Simulation summary

bare W(110), inhibitor layer of butyl(dimethylamino)dimethylsilane (bound by SiMe2(nBu)(NMe2) → SiC8H20N* + ½ H2), 1.48 nm² cell, 0.7 molecules per nm²
functional: r2SCAN+rVV10
surface coverage θ from the molecules' van der Waals radii: 0.39
maximum gap diameter, d_max: 6.4 Å
average layer height above the surface, taken at the molecules' uppermost atoms: 5.4 Å

methylated amorphous SiO2 with 2.8 Si-CH3/nm² and 1.4 OH/nm² (model of SiOCH), full inhibitor layer of butanoic acid (bound by nPrCOOH + OH* → C4H7O2* + H2O), surface cell area 1.45 nm², 0.7 molecules nm⁻²
functional: r2SCAN+rVV10
remark: another form might fill its gaps; one patch of a glass that a learned potential made; the slab may have a lower form
surface coverage θ from the molecules' van der Waals radii: 0.20
maximum gap diameter, d_max: 10.1 Å
average layer height above the surface, taken at the molecules' uppermost atoms: 2.2 Å

amorphous HfO2 with 6.7 OH per 100 Å² of surface, inhibitor layer of aniline (bound by aniline + OH* → C6H6N* + H2O), surface cell area 1.19 nm², 0.8 molecules nm⁻²
functional: r2SCAN+rVV10
remark: one patch of a glass that a learned potential made
surface coverage θ from the molecules' van der Waals radii: 0.27
maximum gap diameter, d_max: 7.9 Å
average layer height above the surface, taken at the molecules' uppermost atoms: 3.0 Å

bare Pt(111), inhibitor layer of butanethiol (bound by BuSH → C4H9S* + ½ H2), 1.67 nm² cell, 0.6 molecules per nm²
functional: r2SCAN+rVV10
surface coverage θ from the molecules' van der Waals radii: 0.20
maximum gap diameter, d_max: 9.8 Å
average layer height above the surface, taken at the molecules' uppermost atoms: 4.6 Å

bare Mo(110), inhibitor layer of pyrrole (bound by pyrrole → C4H4N* + ½ H2), 1.54 nm² cell, 0.7 molecules per nm²
functional: r2SCAN+rVV10
surface coverage θ from the molecules' van der Waals radii: 0.18
maximum gap diameter, d_max: 9.2 Å
average layer height above the surface, taken at the molecules' uppermost atoms: 3.0 Å

non-crystalline Si3N4 with 4.3 surface NH2 and 4.3 surface NH per square nanometer, inhibitor layer of 1,2-ethanedithiol (bound by ethanedithiol + NH2* → C2H5S2* + NH3), surface cell area 1.16 nm², 0.9 molecules nm⁻²
functional: r2SCAN+rVV10
remark: one patch of a glass that a learned potential made; the slab has a lower form; this layer may not form
surface coverage θ from the molecules' van der Waals radii: 0.25
maximum gap diameter, d_max: 8.7 Å
average layer height above the surface, taken at the molecules' uppermost atoms: 2.2 Å

clean (111) surface of copper, inhibitor layer of CF3COOH (bound by CF3COOH → C2O2F3* + ½ H2), surface cell area 1.48 nm², 0.7 molecules nm⁻²
functional: r2SCAN+rVV10
surface coverage θ from the molecules' van der Waals radii: 0.13
maximum gap diameter, d_max: 10.5 Å
average layer height above the surface, taken at the molecules' uppermost atoms: 4.7 Å

bare TiN(100), inhibitor layer of chlorotrimethylsilane (bound by SiMe3Cl → SiC3H9* + Cl*), 1.78 nm² cell, 0.6 molecules per nm²
functional: r2SCAN+rVV10
remark: its electronic state is in doubt
surface coverage θ from the molecules' van der Waals radii: 0.24
maximum gap diameter, d_max: 9.0 Å
average layer height above the surface, taken at the molecules' uppermost atoms: 4.9 Å

clean (0001) surface of ruthenium, inhibitor layer of 1-octanethiol (bound by OctSH → C8H17S* + ½ H2), surface cell area 1.57 nm², 0.6 molecules nm⁻²
functional: r2SCAN+rVV10
surface coverage θ from the molecules' van der Waals radii: 0.33
maximum gap diameter, d_max: 7.8 Å
average layer height above the surface, taken at the molecules' uppermost atoms: 4.8 Å

amorphous Al2O3 with 7.2 OH per 100 Å² of surface, inhibitor layer of benzoic acid (bound by PhCOOH + OH* → C7H5O2* + H2O), surface cell area 1.11 nm², 0.9 molecules nm⁻²
functional: r2SCAN+rVV10
remark: one patch of a glass that a learned potential made; the slab has a lower form
surface coverage θ from the molecules' van der Waals radii: 0.30
maximum gap diameter, d_max: 7.6 Å
average layer height above the surface, taken at the molecules' uppermost atoms: 4.0 Å

Si(100)-2×1:H, with a single H on every dimer atom, inhibitor layer of butanal (bound by butanal + H* → C4H9O*), surface cell area 1.18 nm², 0.8 molecules nm⁻²
functional: r2SCAN+rVV10
remark: this layer may not form
surface coverage θ from the molecules' van der Waals radii: 0.25
maximum gap diameter, d_max: 8.3 Å
average layer height above the surface, taken at the molecules' uppermost atoms: 4.6 Å

W native oxide, modeled as a-WO3 with 4.1 OH/nm², inhibitor layer of pyridine (bound by pyridine + H* → C5H6N*), surface cell area 1.46 nm², 0.7 molecules nm⁻²
functional: r2SCAN+rVV10
remark: one patch of a glass that a learned potential made; this layer may not form
surface coverage θ from the molecules' van der Waals radii: 0.23
maximum gap diameter, d_max: 7.7 Å
average layer height above the surface, taken at the molecules' uppermost atoms: 1.7 Å